Computed values

Meep, on r²SCAN predicts that TaMo2Si6 [C222] has an ER of the wire-grid polarizer (WGP) at 365 nm of 50.3 dB and a WGP transmission T (λ = 365 nm) of 58 %.
r2SCAN gives rhombohedral CaNd$_{3}$Te$_{4}$ [R$\bar{3}$m] an average volume per atom of 32.5 Å^3/atom.
r²SCAN+rVV10 predicts that a tetragonal SiCO$_{4}$(1 0 0) slab [I$\bar{4}$] has a specific surface energy of 1.19 J m-2.
a learned potential, on a structure that the potential relaxed and DFT didn't gives orthorhombic LiSi$_{3}$B$_{6}$ [Cmce] a mean atomic volume of the structure optimised with a machine-learned potential and not with DFT of 10.94 Å^3/atom, a MLFF formation energy E$_{form}$ of the MLFF-optimised structure without DFT re-optimisation of -0.143 eV/atom and an energy relative to competing phases from a machine-learning potential, on a geometry optimized with the potential but not with DFT of 33 meV atom⁻¹.
PBEsol gives a cubic Ta$_{6}$InSb(1 1 0) slab [Pm$\bar{3}$] a specific surface energy of 2.25 J m-2.
r²SCAN+rVV10 predicts that BeAl2Se4 [I-4] has a K$_{0}$ of 54 GPa.
r2SCAN gives Li3Mn4FeNi3CuGe4 [P-43m] an average volume per atom of 12.5 Å^3/atom.
r2SCAN predicts that trigonal Ca$_{2}$Mg(CO$_{3}$)$_{3}$ [P$\bar{3}$c1] has a ΔH$_{f}$ of -2.36 eV/atom.
r2SCAN predicts that trigonal Li$_{2}$CaO [P3m1] has a ΔH$_{f}$ of -1.53 eV/atom.
Boltzmann equation in PBEsol gives tetragonal LiAgIn$_{2}$Te$_{4}$ [I$\bar{4}$] (temperature: 300) a directionally averaged lattice thermal conductivity κ$_{l}$ at room temperature from the phonon BTE with PBEsol force constants of 2.23 W m⁻¹ K⁻¹, a lowest directional κ$_{L}$ at room temperature from the PBEsol phonon Boltzmann transport equation of 2.16 W m⁻¹ K⁻¹, a ratio of highest to lowest directional lattice thermal conductivity at room temperature from the Boltzmann transport equation with PBEsol of 1.05, an average phonon linewidth-to-frequency ratio at room temperature from the Boltzmann transport equation with PBEsol of 2.44 % and an interband tunnelling share of κ$_{lat}$ at room temperature (Boltzmann equation, PBEsol functional) of 2.65 %.
r2SCAN predicts that a cubic Sr$_{2}$ZrGeO$_{6}$(3 1 1) slab [Fm$\bar{3}$m] has a specific surface energy of 1.36 J m-2.
r2SCAN gives a tetragonal CaCu$_{2}$Ga$_{8}$(1 0 1) slab [I4/mmm] a vacuum work function of 3.89 eV.